Simulation summary

We ran r2SCAN+rVV10 on rev-vdW-DF2 geometries on an ordered monolayer of the sulfonic acid C12H26O3S (R-SO3H → RSO3* + ½ H2, R = dodecyl) on (111) face of bare iridium (packing density 5.24 molecules/nm², 1 per supercell) (remark: not checked against measurements) and found that its bare-substrate work function is 5.64 eV.